C6N4 [No. 221] by HSE06+D3(BJ) => transverse sound velocity vt of the polycrystalline aggregate 10.48 km s⁻¹, Debye temperature (elastic) 1850 K
YFe2Al2 [No. 139] by r²SCAN => transverse sound velocity vt of the polycrystalline aggregate 2.896 km s⁻¹, Debye temperature (elastic) 374.0 K
Cs4SrCaMg2Bi4 [Ama2] by SevenNet-0 (machine-learned potential) (remark: doubtful: it relaxed to a cell whose proportions differ from the given one's by over 8%) => transverse sound velocity vt of the polycrystalline aggregate 1.276 km s⁻¹, Debye temperature (elastic) 119.8 K
Cs2YbBrCl3 [No. 63] by GGA-PBEsol => transverse sound velocity vt of the polycrystalline aggregate 1.498 km s⁻¹, Debye temperature (elastic) 152.8 K
Yb4SiSe3 [No. 13] by PET-OMat-S (machine-learned potential) => transverse sound velocity vt of the polycrystalline aggregate 2.183 km s⁻¹, Debye temperature (elastic) 254.4 K
ordered ScTe0.75Se0.25 [No. 225] by PET-MAD-S 1.6 (machine-learned potential) (remark: doubtful) => transverse sound velocity vt of the polycrystalline aggregate 2.414 km s⁻¹, Debye temperature (elastic) 277.5 K
AlNb2Mo [No. 71] by r²SCAN => transverse sound velocity vt of the polycrystalline aggregate 2.956 km s⁻¹, Debye temperature (elastic) 385.1 K
Zr3PtPdNiAl3 [No. 190] by MACE-MPA-0 (machine-learned potential) => transverse sound velocity vt of the polycrystalline aggregate 2.322 km s⁻¹, Debye temperature (elastic) 301.0 K
Ag2ZnSiS2Te2 [No. 8] by PET-MAD-S 1.6 (machine-learned potential) => transverse sound velocity vt of the polycrystalline aggregate 1.816 km s⁻¹, Debye temperature (elastic) 208.2 K
HfZrTi2V2Ru2 [No. 115], using the HfZrTi2Mn2Ru2 cell parameters by GGA-PBEsol => transverse sound velocity vt of the polycrystalline aggregate 2.769 km s⁻¹, Debye temperature (elastic) 376.8 K
CoRh4Ni2Cu [No. 99] by GGA-PBEsol => transverse sound velocity vt of the polycrystalline aggregate 3.173 km s⁻¹, Debye temperature (elastic) 458.8 K
BaAgNiAl5 [No. 15] by MACE-MPA-0 (machine-learned potential) => transverse sound velocity vt of the polycrystalline aggregate 2.965 km s⁻¹, Debye temperature (elastic) 363.4 K
Cd3MgS2Te2 [Pmm2] by GGA-PBEsol => transverse sound velocity vt of the polycrystalline aggregate 1.718 km s⁻¹, Debye temperature (elastic) 188.1 K
Sc4GeSe3 [P2/c] by PET-OMAD-S (machine-learned potential) => transverse sound velocity vt of the polycrystalline aggregate 3.025 km s⁻¹, Debye temperature (elastic) 369.2 K
Cs2PbCl4 [No. 12] by WC => transverse sound velocity vt of the polycrystalline aggregate 1.493 km s⁻¹, Debye temperature (elastic) 153.4 K
Zr2ZnAl [Pmmm] by GAM => transverse sound velocity vt of the polycrystalline aggregate 3.017 km s⁻¹, Debye temperature (elastic) 375.3 K